Calculated properties

[HSE06 on r2SCAN geometries] low-density amorphous structure of InGaZnO4 at 5.53 grams per cubic centimetre, Zn atom (neighbours O at 1.88, 1.95, 2.05 and 2.12 Å; nearest metal In at 2.96 Å; 2.42 Å from the defect) at an O vacancy (charge +1; the missing O was bonded to 2 In and 2 Zn; nearest metals In at 1.9 Å, In at 2.2 Å, Zn at 2.4 Å, Zn at 3.1 Å and Zn at 3.6 Å) (remark: not checked against measurements; a learned potential made the glass; the isotropic part lacks core polarization; this form is never the stable one in HSE06): isotropic value of the ⁶⁷Zn hyperfine A tensor = 29.1 MHz, smallest-magnitude principal value of the ⁶⁷Zn hyperfine tensor = 26.8 MHz, intermediate-magnitude principal component of the zinc-67 hyperfine interaction = 27.8 MHz, ⁶⁷Zn hyperfine tensor eigenvalue of greatest magnitude = 32.7 MHz
[LAK on r2SCAN geometries] Ga-Zn-O in the amorphous phase (Ga:Zn at. ratio 1:1), Zn atom (neighbours O at 1.90, 1.94, 2.02 and 2.15 Å; nearest metal Ga at 3.05 Å; 6.2 Å from the defect) at an O vacancy holding one H (charge 0; as H on metal; the missing O was bonded to 1 Ga and 3 Zn; nearest metals Zn at 1.7 Å, Zn at 2.0 Å, Ga at 2.2 Å, Zn at 2.3 Å and Ga at 3.3 Å) (remark: not checked against measurements; a learned potential made the glass; the isotropic part lacks core polarization; this form is never the stable one in HSE06): isotropic value of the ⁶⁷Zn hyperfine A tensor = 18.5 MHz, smallest-magnitude principal value of the ⁶⁷Zn hyperfine tensor = 17.6 MHz, intermediate-magnitude principal component of the zinc-67 hyperfine interaction = 17.9 MHz, ⁶⁷Zn hyperfine tensor eigenvalue of greatest magnitude = 20.0 MHz
[HSE06 on r2SCAN geometries] Ga-Zn-O in the amorphous phase (Ga:Zn at. ratio 1:5), Zn atom (neighbours O at 1.98, 2.02, 2.07 and 2.11 Å; H at 1.78 Å; nearest metal Zn at 2.94 Å; 1.78 Å from the defect) at interstitial H (charge 0; as H on metal; nearest metals Zn at 1.7 Å, Zn at 1.8 Å, Zn at 3.1 Å, Zn at 3.3 Å and Ga at 3.3 Å) (remark: a learned potential made the glass; the structure isn't a minimum in HSE06; the isotropic part lacks core polarization; this form is never the stable one in HSE06): isotropic value of the ⁶⁷Zn hyperfine A tensor = -70.3 MHz, smallest-magnitude principal value of the ⁶⁷Zn hyperfine tensor = -61.7 MHz, intermediate-magnitude principal component of the zinc-67 hyperfine interaction = -64.3 MHz, ⁶⁷Zn hyperfine tensor eigenvalue of greatest magnitude = -84.8 MHz
[HSE06 on r2SCAN geometries] amorphous 1:1:2 indium-gallium-zinc oxide, Zn atom (neighbours O at 1.94, 1.97, 2.00, 2.23 and 2.45 Å; nearest metal Zn at 2.82 Å; 5.32 Å from the defect) at an O vacancy holding one H (charge 0; as H on metal; the missing O was bonded to 1 In, 1 Ga and 2 Zn; nearest metals Ga at 1.8 Å, Zn at 2.3 Å, In at 2.5 Å, Zn at 2.5 Å and Ga at 3.4 Å) (remark: not checked against measurements; a learned potential made the glass; the isotropic part lacks core polarization; this form is never the stable one in HSE06): isotropic value of the ⁶⁷Zn hyperfine A tensor = 7.8 MHz, smallest-magnitude principal value of the ⁶⁷Zn hyperfine tensor = 6.9 MHz, intermediate-magnitude principal component of the zinc-67 hyperfine interaction = 7.3 MHz, ⁶⁷Zn hyperfine tensor eigenvalue of greatest magnitude = 9.3 MHz
[r2SCAN] amorphous 5:1:6 indium-gallium-zinc oxide, Zn atom (neighbours O at 1.90, 1.97, 2.00 and 2.17 Å; nearest metal Zn at 2.95 Å; 4.84 Å from the defect) at an O vacancy (charge +1; the missing O was bonded to 1 In, 1 Ga and 1 Zn; nearest metals Ga at 1.8 Å, Zn at 2.1 Å, In at 2.4 Å, Zn at 3.3 Å and Zn at 3.8 Å) (remark: not checked against measurements; a learned potential made the glass; it may ionize in a larger cell; the isotropic part lacks core polarization; this form is never the stable one in HSE06): isotropic value of the ⁶⁷Zn hyperfine A tensor = 18.7 MHz, smallest-magnitude principal value of the ⁶⁷Zn hyperfine tensor = 17.6 MHz, intermediate-magnitude principal component of the zinc-67 hyperfine interaction = 18.0 MHz, ⁶⁷Zn hyperfine tensor eigenvalue of greatest magnitude = 20.7 MHz
[HSE06 on r2SCAN geometries] Ga-Zn-O in the amorphous phase (Ga:Zn at. ratio 1:2), Zn atom (neighbours O at 1.88, 1.91 and 1.92 Å; nearest metal Zn at 2.79 Å; 2.1 Å from the defect) at an O vacancy (charge +1; the missing O was bonded to 1 Ga and 3 Zn; nearest metals Zn at 2.0 Å, Zn at 2.1 Å, Zn at 2.3 Å, Zn at 3.0 Å and Ga at 3.0 Å) (remark: not checked against measurements; a learned potential made the glass; the isotropic part lacks core polarization; this form is never the stable one in HSE06): isotropic value of the ⁶⁷Zn hyperfine A tensor = 54.6 MHz, smallest-magnitude principal value of the ⁶⁷Zn hyperfine tensor = 44.6 MHz, intermediate-magnitude principal component of the zinc-67 hyperfine interaction = 49.9 MHz, ⁶⁷Zn hyperfine tensor eigenvalue of greatest magnitude = 69.3 MHz
[HSE06 on r2SCAN geometries] In-Zn-O in the amorphous phase (In:Zn at. ratio 1:2), Zn atom (neighbours O at 1.98, 1.99, 2.03, 2.07 and 2.20 Å; nearest metal Zn at 2.78 Å; 4.38 Å from the defect) at interstitial H (charge 0; as H on metal; nearest metals Zn at 1.7 Å, Zn at 1.8 Å, Zn at 2.5 Å, Zn at 3.1 Å and In at 3.3 Å) (remark: a learned potential made the glass; the structure isn't a minimum in HSE06; the isotropic part lacks core polarization; this form is never the stable one in HSE06): isotropic value of the ⁶⁷Zn hyperfine A tensor = -15.8 MHz, smallest-magnitude principal value of the ⁶⁷Zn hyperfine tensor = -10.1 MHz, intermediate-magnitude principal component of the zinc-67 hyperfine interaction = -17.5 MHz, ⁶⁷Zn hyperfine tensor eigenvalue of greatest magnitude = -19.8 MHz
[HSE06 on r2SCAN geometries] In-Zn-O in the amorphous phase (In:Zn at. ratio 1:3), Zn atom (neighbours O at 1.90, 1.94, 1.95 and 2.03 Å; nearest metal Zn at 2.92 Å; 4.0 Å from the defect) at an O vacancy holding two H (charge +1; as two H on metals; the missing O was bonded to 1 In and 3 Zn; nearest metals In at 1.9 Å, Zn at 2.1 Å, Zn at 2.2 Å, Zn at 2.4 Å and In at 3.3 Å) (remark: a learned potential made the glass; the structure isn't a minimum in HSE06; the isotropic part lacks core polarization; this form is never the stable one in HSE06): isotropic value of the ⁶⁷Zn hyperfine A tensor = -11.9 MHz, smallest-magnitude principal value of the ⁶⁷Zn hyperfine tensor = -8.6 MHz, intermediate-magnitude principal component of the zinc-67 hyperfine interaction = -13.0 MHz, ⁶⁷Zn hyperfine tensor eigenvalue of greatest magnitude = -14.2 MHz